Calculated properties

When GeSc2 [P63/mmc] is calculated with DFT (LDA), the formation enthalpy is -0.7 eV atom⁻¹.
When Ca2PtAuP2 [P-6m2] is calculated with LAK (remark: doubtful: it includes the strain energy of another functional's geometry), the formation enthalpy is -1.1 eV atom⁻¹.
We ran r²SCAN+rVV10 on HgSiPH [P3m1] and found that its formation enthalpy is 0.0 eV atom⁻¹.
We ran MACE-MPA-0 (machine-learned potential) on BiCuIn2Sn [P3m1] and found that its formation enthalpy is 0.1 eV atom⁻¹.
We ran r²SCAN-L on CaPdRuSi2 [I-4m2] and found that its formation enthalpy is -0.7 eV atom⁻¹.
We ran SCAN+rVV10 on Au4CuSn [Cmmm] (remark: doubtful: it includes the strain energy of another functional's geometry) and found that its formation enthalpy is 0.0 eV atom⁻¹.
When AlIn3O4 [Amm2] is calculated with PBEsol+D3(BJ)-ATM, the formation enthalpy is -1.6 eV atom⁻¹.
We ran DFT (r2SCAN) on Al4P3Sb [R3m] and found that its formation enthalpy is -0.6 eV atom⁻¹.
When CdGe2PdY [I-4m2] is calculated with PBEsol+SOC (remark: doubtful: it includes the strain energy of another functional's geometry), the formation enthalpy is -0.6 eV atom⁻¹.
When GaHf2Pt2Sb [I-42d] is calculated with DFT (LDA) (remark: doubtful: it includes the strain energy of another functional's geometry), the formation enthalpy is -1.0 eV atom⁻¹.
When Zr3Rh2In3 [P-62m] is calculated with hybrid DFT (HSE06) (remark: doubtful: it includes the strain energy of another functional's geometry), the formation enthalpy is -0.8 eV atom⁻¹.
When BaCuSn [P4/nmm] is calculated with hybrid DFT (HSE06), the formation enthalpy is -0.4 eV atom⁻¹.
When Ag4KNb2S8Tl [Pm] is calculated with DFT (r2SCAN) (remark: doubtful: it relaxed to a cell whose proportions differ from the given one's by over 8%), the formation enthalpy is -0.8 eV atom⁻¹.
When LaNi3Zn2 [Cmmm] is calculated with DFT (r2SCAN), the formation enthalpy is -0.3 eV atom⁻¹.
When AlAs2In3P2 [R3m] is calculated with PET-OMat-S (machine-learned potential), the formation enthalpy is -0.3 eV atom⁻¹.
We ran MACE-MPA-0 (machine-learned potential) on Al2Ca3Te6 [R3] and found that its formation enthalpy is -0.9 eV atom⁻¹.